DFT results

Al2O3(0001) (α phase, clean surface), C atom (bonded to H and C, and to O of the surface) of intact adsorbed C2H2, coverage 0.73 per nm² by r²SCAN+rVV10 → bond distance R(C–H) 1.08 Å, bond length d(C-C) 1.32 Å, r(C_ads–O_surf) 1.46 Å, height h above the top non-H atom of the adsorbate-free slab 1.4 Å